Y2N in R-3m by r²SCAN → net magnetic moment 0.00 μB/atom
Al2Ga2CuLi3Ge8N16 (21-1) surface in P1 by r²SCAN → surface energy 1.97 J/m2
HfAuGa in P63mc by r²SCAN → bulk modulus 135 GPa
Al2Ru2Ta in I4/mmm by r²SCAN → density 10.03 g/cm³, energy above competing phases 135 meV/atom, states at Fermi level 0.48 per eV per atom
Be4Se3S in P6_3mc, As_Se center by the study of a defect (r²SCAN, against HSE06's band edges, with one trapped carrier's self-interaction removed) → defect's formation energy in mid-gap, under the growth that favours it 0.20 eV
HgF2 in P4_2/mnm by r²SCAN+rVV10 → formation energy -1.58 eV/atom; vs lab value: HgF2 (Fm-3m): formation enthalpy = -422.58 kJ/mol, or -1.4599 eV/atom (298 K)
InNbTaC in P-3m1 by r²SCAN → density 10.38 g/cm³, cohesive energy 6.52 eV/atom, states at Fermi level 0.688 per eV per atom
Al3BeCuNa2Si2 in Imm2 by r²SCAN → volume 18.0 Å³/atom
La2InH2 in I4/mmm by r²SCAN+rVV10 → formation energy -0.74 eV/atom
Ge3Ir2Te3 in R-3 by r²SCAN+rVV10 → volume 22.6 Å³/atom
BiPbHf in Fddd by r²SCAN → shear modulus 27 GPa, Young's modulus 71 GPa
CuBaGeO in P4/nmm by r²SCAN+rVV10 → computed band gap 0.00 eV
Ti8Sb6Se9S16 in P1 by r²SCAN+rVV10 → computed band gap 0.00 eV
TaNiB2 in Pnma, (201) surface, no spin by r²SCAN → work function 4.77 eV
Ba2PdSn in Pmmn by r²SCAN → density 5.78 g/cm³, cohesive energy 3.57 eV/atom, states at Fermi level 0.299 per eV per atom
LaMg2Si2 in P4/mmm by r²SCAN → net magnetic moment 0.00 μB/atom
GaTe3 in P-3m1 by r²SCAN+D4 (remark: without spin-orbit coupling) → computed band gap 0.07 eV
LuSiO in R-3m by r²SCAN → bulk modulus 119 GPa
Hg4Ti5 in I4/mmm by r²SCAN → density 10.33 g/cm³, cohesive energy 2.89 eV/atom, states at Fermi level 0.83 per eV per atom
Ti14Sr17O45 in Amm2 by r²SCAN+U → volume 13.0 Å³/atom
MgAl2ZrN4 in P-3m1 by HSE → computed band gap 2.45 eV
Al2CaS4 in Fddd by r²SCAN+U ΔSCF, scaled to measurement → energy of Ce³⁺'s lowest 4f-5d absorption 3.00 eV, energy of Ce³⁺'s 5d-4f emission 2.91 eV
Sc4Hf3Zr2C6N2HF in R-3m by r²SCAN → density 7.31 g/cm³, energy above competing phases 23 meV/atom, cohesive energy 6.97 eV/atom, states at Fermi level 0.14 per eV per atom
V2TiLiF15 in R3c, scheme: MBD-FI, parts: layers by HSE06 without dispersion (on r²SCAN+U+rVV10's structures) → exfoliation energy in HSE06 without a dispersion term -4.5 meV/Å²